Compound, Space group, System, Theory, Frequency below which phonons contribute 50% of κL in 100 nm grains [cm⁻¹], Frequency below which phonons contribute 90% of κL in 100 nm grains [cm⁻¹]
SrIn2S4, Cccm, at 300 K, r2SCAN+rVV10, 48, 142
MnTiO4, P21/c, at 600 K, r2SCAN+U, 146, 330
Ta2S, Pbcm, at 600 K, r2SCAN, 66, 175
ScSbO4, Cmmm, at 300 K, r2SCAN, 149, 343
Ba5TeSe4, Immm, at 300 K, r2SCAN+rVV10, 57, 93
Sr2YGaS5, Cmc2_1, at 300 K, r2SCAN, 62, 141
BiCuSnS4, Imma, at 300 K, r2SCAN, 35, 171
Sr3Pt2O6, C2/c, at 600 K, r2SCAN, 64, 208
melilite-type Ho2Be2SiO7, -, at 300 K, r2SCAN, 75, 364
NaAl(CO3)(OH)2, Imma, at 300 K, r2SCAN, 94, 488
Co(VO)2(PO4)2, P2_1/c, at 600 K, r2SCAN+U, 79, 608
hexagonal MnInO3, P6_3cm, at 300 K, r2SCAN+U, 82, 230
Na6MnO4, P6_3mc, at 300 K, r2SCAN+U, 55, 211
Y3Sc2Ga3O12, Ia-3d, at 600 K, r2SCAN, 63, 199
Fe2Se3S, Pm, at 600 K, r2SCAN, 124, 220
SrYCuTe2Se, Cmcm, at 300 K, r2SCAN+rVV10, 47, 121
schafarzikite-type NiSb2O4, -, at 300 K, r2SCAN+U, 59, 271
Ca3(BO3)As, P6_3/mmc, at 300 K, r2SCAN, 89, 219
33R-SiC, -, at 600 K, r2SCAN, 293, 473
CuMo2SbO8, C2/c, at 300 K, r2SCAN, 71, 517
CrNbO4, C2/m, at 300 K, r2SCAN+U, 118, 328
K4PbO4, P-1, at 300 K, r2SCAN, 39, 130
NaErO2, R-3m, at 300 K, r2SCAN, 105, 197
Cs2KBP2, C2/m, at 300 K, r2SCAN+rVV10, 26, 109
MnGa2O4, I-4, at 600 K, r2SCAN+U, 74, 166
Ca3PbH2, Cmcm, at 300 K, r2SCAN, 51, 208
Rb2PtSe2, Immm, at 600 K, r2SCAN+rVV10, 46, 109
infinite-layer CaCuO2, -, at 300 K, r2SCAN, 158, 308
MnTe6O13, R-3, at 300 K, r2SCAN+U, 33, 225
Mn3Ga2O8, C2/m, at 300 K, r2SCAN+U, 95, 301
perovskite RbCoF3, -, at 300 K, r2SCAN+U, 129, 298
Sr2MnZrS5, Cmc21, at 300 K, r2SCAN, 60, 157